DFT results

At the GGA-PBEsol level, ordered Cd0.8Zn0.2Te (Imm2) shows a lowest optical phonon frequency at Γ (imaginary shown as negative) of 30.03 1/cm.
At the HSE level, ordered Mg0.2Zn0.8Se0.4Te0.6 (R3m) shows a lowest optical phonon frequency at Γ (imaginary shown as negative) of 29.44 1/cm.
According to r2SCAN+D3(BJ), AsP (P-3m1) (pressurized to 2 GPa) has a lowest optical phonon frequency at Γ (imaginary shown as negative) of 53.14 1/cm.
At the PET-OMat-S (machine-learned potential) level, Y5Co4Cu (P4/mmm) (in the Sc5Co4Cu lattice) shows a lowest optical phonon frequency at Γ (imaginary shown as negative) of 53.96 1/cm.
At the GGA-PBEsol level, Sc4HfRu (P4/mmm) shows a lowest optical phonon frequency at Γ (imaginary shown as negative) of 58.45 1/cm, a phonon-limited basal-plane resistivity at 300 K of 69.45 μΩ·cm, a c-axis electron-phonon resistivity at 300 K of 88.05 μΩ·cm, a total EPC strength λ of 0.611 and an electron MFP at 300 K of 2.716 nm.
According to r²SCAN, TiNb3C4 (Pm-3m) (on the lattice of Nb3CrC4) has a lowest optical phonon frequency at Γ (imaginary shown as negative) of 220.0 1/cm.
According to MACE-MPA-0 (machine-learned potential), TaPt2 (Immm) (pressurized to 12 GPa) has a lowest optical phonon frequency at Γ (imaginary shown as negative) of 101.0 1/cm.
According to r²SCAN, Ga3PSb2 (Pmm2) has a lowest optical phonon frequency at Γ (imaginary shown as negative) of 48.87 1/cm, an orientation-averaged phonon thermal conductivity at 300 K of 16.80 W/(m·K) and a mean phonon thermal conductivity κ_ph at 300 K, excluding phonon-isotope scattering of 17.15 W/(m·K).
At the GGA-PBEsol level, Nb2AuC (R-3m) shows a lowest optical phonon frequency at Γ (imaginary shown as negative) of 77.66 1/cm.
According to r²SCAN, BaCaS2 (R-3m) has a lowest optical phonon frequency at Γ (imaginary shown as negative) of 106.6 1/cm.
According to SevenNet-l3i5 (machine-learned potential), CrMo2Pd6Zn3 (Cmmm) (remark: not the ground state; doubtful: it relaxed to a cell whose proportions differ from the given one's by over 8%) has a lowest optical phonon frequency at Γ (imaginary shown as negative) of 71.82 1/cm.
According to r²SCAN, ZrNbN2 (P4/mmm) has a lowest optical phonon frequency at Γ (imaginary shown as negative) of 131.8 1/cm.
At the HSE level, AgCu2VSe4 (P-42m) shows a lowest optical phonon frequency at Γ (imaginary shown as negative) of 51.64 1/cm.
According to PET-OMAD-S (machine-learned potential), BeGaAlSe4 (I-4) (ε_biax = +1.6% in the (001) plane) has a lowest optical phonon frequency at Γ (imaginary shown as negative) of 89.27 1/cm.
According to HSE, Ca2Co4B4ON (Cmmm) has a lowest optical phonon frequency at Γ (imaginary shown as negative) of 173.2 1/cm.
At the WC level, Pd2CuSn2 (P-3m1) (on the lattice of Pd2AgSn2) shows a lowest optical phonon frequency at Γ (imaginary shown as negative) of 64.21 1/cm.